DFT results

elementary step Co(CH2CHCH)* + * → Co* + CH2CHCH* on CoSi2(110) (Co/Si termination)
functional: harmonic transition-state theory on r2SCAN+rVV10//rev-vdW-DF2
remark: the same calculation in rev-vdW-DF2 missed its lab check on barriers; the barrier may be far too high, as the top wasn't joined to the reactant; no saddle, as the path falls straight to the products
log10(k_f/s⁻¹) at 200 °C: 8.4
log10(k_f/s⁻¹) at 300 °C: 9.2
log10(k_f/s⁻¹) at 400 °C: 9.8
log₁₀(k_−1/s⁻¹), reverse step, per site with θ = 1 for each reacting adsorbate, T = 300 °C: 1.9

initial complex formed between InCl2F and HF in the gas phase before protolytic cleavage to InClF2 and HCl, singlet spin state
functional: ωB97X-D3(BJ)
entropy relative to the separated reactants at 298 K and 1 bar: -114.4 J/(mol K)
Hirshfeld charge of the first reactant fragment: -0.12 e

hydroxylated bixbyite In2O3(111) surface with a bridging OH density of 3.4 nm⁻², reaction O-H* + InI3 → O-InI2* + HI (first ligand exchange), surface supercell of 1.78 nm²
functional: rev-vdW-DF2//r2SCAN+rVV10
remark: not checked against measurements
energy of adsorption before reaction, with negative values for bound states: -2.08 eV
E(separated products) − E(separated reactants): -0.09 eV
reaction energy ΔE, separated reactants → separated products, at the most favorable site found: -0.23 eV

Ge vacancy near the SiO2/strained Si0.75Ge0.25(001) interface (in-plane lattice parameter of Si), 6.1 Å from interface 2 on the Si0.75Ge0.25 side, at a site with 1 Ge and 3 Si nearest neighbours
functional: r2SCAN meta-GGA
remark: one site in one model; a nearby site is lower; a lower state of another sort isn't counted; the same calculation in HSE06 missed its lab check
U_eff (q = +1): 0.37 eV

tantalum (Im-3m), Bi solute substituting for Ta at the 71° mixed dislocation with Burgers vector 1/2⟨111⟩, slip vector 1/2⟨111⟩ on (110), line sense along ⟨111⟩, one defect per 8.5 Å of dislocation length
functional: DFT (PBEsol)
remark: the same calculation in r2SCAN missed its lab check
defect–dislocation interaction energy, with attraction counted as positive: 0.40 eV

interstitial H near the interface of pseudomorphic Si on Si0.75Ge0.25(001), 4.1 Å into the Si from interface 1, bonded to 2 Si at charge +1, bonded to 1 Si at charge -1
functional: HISS
remark: one site in one model; shallow levels aren't counted
stable defect charge at E_F − E_V = 0, with E_V that of Si0.75Ge0.25: 1 e
stable charge state for the Fermi level at the Si0.75Ge0.25 conduction band minimum: -1 e

amorphous In-Ga oxide (In:Ga = 1:2), Ga atom (bonded to 5 O; 2.42 Å from the defect) at an O vacancy (charge +2; the missing O was bonded to 1 In and 2 Ga; nearest metals Ga at 2.1 Å, Ga at 2.4 Å, Ga at 2.8 Å, In at 3.2 Å and Ga at 3.4 Å)
functional: r2SCAN meta-GGA
remark: such values missed their lab check; a learned potential made the glass; includes a lasting rearrangement of the glass
⁷¹Ga quadrupole coupling C_Q (eQV_zz/h): -18.6 MHz
EFG asymmetry parameter η: 0.81

cluster of 3 indium atoms on hydroxylated monoclinic HfO2(-111) with 2.3 terminal OH per nm² and 2.3 bridging OH per nm², without surface reaction
functional: rev-vdW-DF2
remark: the same calculation in r2SCAN+rVV10 missed its lab check
relative energy of the upright or heaped isomer with respect to the flat-lying isomer: 0.23 eV